DFT results

AgBiOSe (P4/nmm), (101) facet, film thickness 11.0 Å; HSEsol+SOC (remark: doubtful: it includes the strain energy of another functional's geometry); E<sub>surf</sub> 0.62 J/m^2
Au<sub>4</sub>GaSnSb<sub>2</sub> (I4/mmm), (100) facet, film thickness 8.4 Å; HISS (remark: doubtful: it includes the strain energy of another functional's geometry); E<sub>surf</sub> 0.35 J/m^2